1. tetragonal Ga4Pd3Sr2Si [P-4m2]: r2SCAN optical absorption per unit volume of a small spherical particle in water between 400 and 700 nm 26 μm²/μm³, optical absorption per unit volume of a small spherical particle in water between 700 and 1350 nm 4.7 μm²/μm³
2. tetragonal ordered YSb0.2As0.8 [I4/m]: r2SCAN+rVV10 theoretical energy band gap 0.00 eV